DFT results

At the PET-MAD-S 1.6 (machine-learned potential) level, Hg$_2$Be$_3$S$_3$Te$_2$ (I$\bar{4}$m2, #119) shows a shear modulus (Hill average) of 27.42 GPa, a Young's modulus (Hill average) of 71.93 GPa, an elastic constant C11 of 98.36 GPa, an elastic constant C12 of 35.56 GPa, an elastic constant C13 of 51.33 GPa and an elastic constant C33 of 102.1 GPa. According to r²SCAN, Ta$_4$HfC$_3$N (Cm, #8) (ε = +1% along [100], all other strain components zero) has a mean distance to the nearest neighbour of 2.157 Å, a shortest distance from Ta to its first shell of neighbours of 2.124 Å and a longest distance from Ta to its first shell of neighbours of 2.280 Å. According to GGA-PBEsol, cubic AlLaO$_3$ (Pm$\bar{3}$m, #221) (biaxial ε$_∥$ = +1%, (001) plane) has an energy relative to the unstrained cell of 2.609 meV/atom and a mean in-plane stress, positive in tension of 3.835 GPa. According to DD-r2SCANH, C6H11NO5 (P1) (+1% uniaxial strain along [010]) has a theoretical smallest direct gap of 9.354 eV. At the CHGNet 0.3.0 (machine-learned potential) level, zinc-blende CoN (biaxial ε$_∥$ = +1%, (110) plane) shows a volume of 10 Å³ per atom. At the HSE level, SnPt$_2$GeSe$_2$ (P2$_1$, #4) (biaxial ε$_∥$ = -4.5%, (001) plane) shows a volume of 18 Å³ per atom. At the HLE17 level, MnHgCl2 (C2/m) shows a net moment of 0.0 μB per atom. According to PBE0, brownmillerite In$_2$Sr$_2$O$_5$ (biaxially strained by +1.6% in the (100) plane, cell otherwise fixed) has a theoretical band gap of 3.0 eV. At the MS2 level, CuPtWNb (Pmm2, #25) (remark: doubtful: it includes the strain energy of another functional's geometry) shows an energy of formation of -0.1 eV per atom. At the HSE level, PbBeN$_2$ (I$\bar{4}$2d, #122) shows a volume of 12 Å³ per atom. At the DFT-LDA level, TiCl2 (Fmm2) (+0.5% biaxial strain in the (010) plane) shows an energy relative to the unstrained cell of 0.380 meV/atom and a mean in-plane stress, positive in tension of 0.938 GPa. According to r2SCANh, C2H6Cl5SeTa (Cmc21) (-2% biaxial strain in the (001) plane) has a theoretical band gap of 3.2 eV.